Simulation summary

crystal, symmetry, case, theory, result
Sr3Ru2S7, C2/m, at 1 GPa, r2SCAN, DOS near E_F (about ±0.4 eV) 0.510 states/eV per atom
VSiCSn, P3m1, -, rev-vdW-DF2, DOS near E_F (about ±0.4 eV) 0.742 states/eV per atom; spin polarization ratio near the Fermi energy 16.24 %; highest spin moment of any atom 1.739 μ_B
B₄N₃As, Amm2, on the lattice of B4N3P, rVV10, DOS near E_F (about ±0.4 eV) 0.064 states/eV per atom
W₂TiRuO₈, P2/m, +1% biaxial strain in the (001) plane, r2SCAN, DOS near E_F (about ±0.4 eV) 0.419 states/eV per atom
Ti₃W₂VN₆, Amm2, -, WC, DOS near E_F (about ±0.4 eV) 0.418 states/eV per atom
YNbSe2Te2, P-6m2, -, r2SCAN, DOS near E_F (about ±0.4 eV) 0.796 states/eV per atom
Pb2Si6CGe7, P3m1, at 1.5 GPa, PBEsol, DOS near E_F (about ±0.4 eV) 0.209 states/eV per atom
Al₈C₃Si₃, C2/m, -, PBEsol, DOS near E_F (about ±0.4 eV) 0.253 states/eV per atom